Calculated properties

compound, space group, case, functional, remark, result
VSi2, -, "(0001) film, ca. 10 Å thick, outermost vanadium exchanged for tantalum", PBEsol, doubtful, mean distance to the nearest neighbour 2.496 Å; height between the outermost atoms 8.598 Å; distance from a replaced site to the nearest atom of the rest of the film 2.534 Å
(11-20) TaMoC2 surface, P-6m2, 8.8 Å thick, LDA, -, mean distance to the nearest neighbour 2.102 Å; distance between the film's outermost nuclei 7.232 Å; shortest distance between two atoms 1.983 Å
(11-20) GaAlSbBi surface, R3m, 6.7 Å thick, PBE, -, mean distance to the nearest neighbour 2.719 Å; distance between the film's outermost nuclei 5.127 Å; shortest distance between two atoms 2.690 Å
SnPtSeS3, -, sheet, PBEsol, -, mean distance to the nearest neighbour 2.436 Å; height between the outermost atoms 3.146 Å; lattice constant a 7.255 Å; lattice constant b 12.52 Å; mean distance from S to its 3 nearest neighbours 2.467 Å; mean distance from Se to its 3 nearest neighbours 2.619 Å
(11-20) ordered PbSe0.5Te0.5 surface, R-3m, 4.5 Å thick, PBE, -, mean distance to the nearest neighbour 2.911 Å; distance between the film's outermost nuclei 2.447 Å; shortest distance between two atoms 2.860 Å
(010) Fe5Ni surface, Cmmm, 7.8 Å thick, PBEsol, -, mean distance to the nearest neighbour 2.402 Å; distance between the film's outermost nuclei 5.923 Å; shortest distance between two atoms 2.374 Å
(100) PdPt surface, P4/nmm, 5.5 Å thick, LDA, -, mean distance to the nearest neighbour 2.644 Å; distance between the film's outermost nuclei 3.978 Å; shortest distance between two atoms 2.629 Å
(11-20) SbPbAsO6 surface, P312, 10.4 Å thick, r²SCAN, -, mean distance to the nearest neighbour 1.901 Å; distance between the film's outermost nuclei 10.01 Å; shortest distance between two atoms 1.684 Å
(110) FePd3 surface, Pmmm, 6.7 Å thick, PBE, -, mean distance to the nearest neighbour 2.659 Å; distance between the film's outermost nuclei 4.580 Å; shortest distance between two atoms 2.588 Å
Ni2GeSi, Pmn21, "(100) surface, 3.4 Å film", PBE, -, mean distance to the nearest neighbour 2.226 Å; distance between the film's outermost nuclei 2.238 Å; shortest distance between two atoms 2.181 Å
(10-10) PdNi surface, R-3m, 3.8 Å thick, PBEsol, -, mean distance to the nearest neighbour 2.453 Å; distance between the film's outermost nuclei 2.789 Å; shortest distance between two atoms 2.335 Å
(111) YTh3 surface, Pm-3m, 11.5 Å thick, r²SCAN, -, mean distance to the nearest neighbour 3.463 Å; distance between the film's outermost nuclei 8.745 Å; shortest distance between two atoms 3.424 Å
(0001) beta-Si3N4 surface, P63/m, 5.8 Å thick, PBEsol, -, mean distance to the nearest neighbour 1.670 Å; distance between the film's outermost nuclei 4.860 Å; shortest distance between two atoms 1.619 Å
(0001) β-Sn3N4 surface, -, 8.7 Å thick, PBE, -, mean distance to the nearest neighbour 2.031 Å; distance between the film's outermost nuclei 7.706 Å; shortest distance between two atoms 1.973 Å
rock-salt GeC, Fm-3m, "(001) surface, 6.5 Å film", PBEsol, -, mean distance to the nearest neighbour 2.146 Å; distance between the film's outermost nuclei 4.297 Å; shortest distance between two atoms 2.144 Å
(11-20) HfWN2 surface, P-6m2, 8.8 Å thick, PBE, -, mean distance to the nearest neighbour 2.128 Å; distance between the film's outermost nuclei 7.564 Å; shortest distance between two atoms 2.014 Å
PbHgSeTe, P63mc, "sheet, 2 layers", PBE+D3(BJ), -, mean distance to the nearest neighbour 2.812 Å; height between the outermost atoms 13.81 Å; mean spacing of the layers 8.439 Å
(110) AuAlGa surface, F-43m, 10.6 Å thick, PBEsol, -, mean distance to the nearest neighbour 2.592 Å; distance between the film's outermost nuclei 8.822 Å; shortest distance between two atoms 2.560 Å
PbSnSTe, R3m, "(11-20) surface, 4.4 Å film", PBE, -, mean distance to the nearest neighbour 2.760 Å; distance between the film's outermost nuclei 2.231 Å; shortest distance between two atoms 2.644 Å
(11-20) ScAlO3 surface, R3c, 10.1 Å thick, LDA, -, mean distance to the nearest neighbour 1.884 Å; distance between the film's outermost nuclei 9.107 Å; shortest distance between two atoms 1.796 Å
GeP, C2/m, "sheet, 3 layers", PBE+D3(BJ), -, mean distance to the nearest neighbour 2.358 Å; height between the outermost atoms 16.85 Å; mean spacing of the layers 5.970 Å
(10-10) LiCd surface, R-3m, 6.1 Å thick, PBEsol, -, mean distance to the nearest neighbour 2.902 Å; distance between the film's outermost nuclei 5.170 Å; shortest distance between two atoms 2.859 Å
Cu3Al, Pmmn, "(100) surface, 6.3 Å film", r²SCAN, -, mean distance to the nearest neighbour 2.546 Å; distance between the film's outermost nuclei 4.355 Å; shortest distance between two atoms 2.523 Å
(110) CsCl-type AlPd surface, -, 6.5 Å thick, PBEsol, -, mean distance to the nearest neighbour 2.585 Å; distance between the film's outermost nuclei 4.395 Å; shortest distance between two atoms 2.532 Å
IrCoAl2, -, "(110) film, about 8 Å thick, with Ag for the outermost Al", PBEsol, -, mean distance to the nearest neighbour 2.502 Å; height between the outermost atoms 7.215 Å; distance from a replaced site to the nearest atom of the rest of the film 2.623 Å
NiFe, -, "(110) film, about 9 Å thick ({100} on the underlying cubic axes), with Mn for the outermost Fe", PBE, -, mean distance to the nearest neighbour 2.493 Å; height between the outermost atoms 7.522 Å; distance from a replaced site to the nearest atom of the rest of the film 2.535 Å
(110) RuNiGe2 surface, P4/mmm, 8.6 Å thick, PBE, -, mean distance to the nearest neighbour 2.529 Å; distance between the film's outermost nuclei 6.755 Å; shortest distance between two atoms 2.439 Å
(11-20) CoCuSbAs surface, P3m1, 3.8 Å thick, PBEsol, -, mean distance to the nearest neighbour 2.340 Å; distance between the film's outermost nuclei 2.777 Å; shortest distance between two atoms 2.252 Å
(010) InGaAlAs3 surface, Imm2, 4.1 Å thick, PBEsol, -, mean distance to the nearest neighbour 2.445 Å; distance between the film's outermost nuclei 3.029 Å; shortest distance between two atoms 2.405 Å
Hf2TiSe6, R-3, "sheet, 1 layer", PBE+D3(BJ), -, mean distance to the nearest neighbour 2.602 Å; height between the outermost atoms 3.155 Å; lattice constant a 6.336 Å
(001) scheelite-type YVO4 surface, I41/a, 8.5 Å thick, PBE, -, mean distance to the nearest neighbour 1.825 Å; distance between the film's outermost nuclei 7.452 Å; shortest distance between two atoms 1.706 Å
RuCoAl4, R-3m, "(11-20) surface, 6.1 Å film", PBE, -, mean distance to the nearest neighbour 2.436 Å; distance between the film's outermost nuclei 4.311 Å; shortest distance between two atoms 2.387 Å